Computed values

| formula | space group | theory | directionally averaged hole effective mass (harmonic mean) [mₑ] |
|---|---|---|---|
| orthorhombic ZnHfO₃ | Pnma, No. 62 | r2SCAN | 0.970 |